Simulation summary

A C atom (in CH3O3S; bonded to 3 H and S) of the adsorbed product of the step OH* + MeSO3H → O3SMe* + H2O on a-SiO2 with OH coverage of 4.1 nm⁻² (θ = 0.69 nm⁻²) was studied in r²SCAN ΔSCF on r²SCAN+rVV10 geometries (remark: its lab check passed, but had no case like this; one small patch, and a learned potential made the glass; the surface is metastable, as it has a lower form; the product may have lower forms), where its C 1s XPS binding energy referred to the vacuum level of the surface before adsorption and calibrated to a single measured peak equals 292.09 eV.

N on O's site in amorphous InGaZnO4 of low density (5.53 g/cm³) (at an O site originally bonded to Zn at 1.98 Å, In at 2.15 Å, In at 2.40 Å, In at 2.40 Å, Fermi level at the conduction band minimum, against ½N2 and ½O2) was studied in HSE06 (remark: a learned potential made the glass; not checked against measurements, and a related check on crystals missed; a single hole may be bound too weakly; one site in one model), where its defect formation energy, q = 0 equals 4.60 eV.